Calculated properties

Formula, Symmetry, Method, Theoretical E_gap [eV]
Al5Sb3Te3, Pmm2, mBJ, 1.2